NiSnO2Cl2, 2D form, +0.75% uniaxial strain along a shortest lattice vector by HSEsol => magnetic moment 0.33 μB/atom